DFT results

Compound; Space group; Functional; DOS at E_F [per eV per atom]
CsPdPaSe₃; P2₁/m, No. 11; r²SCAN+rVV10; 0.40